{"compound": "monoclinic Pd5Te", "space_group": "C2/m", "method": "RPBE", "adsorption energy of OOH by RPBE [eV]": 4.04}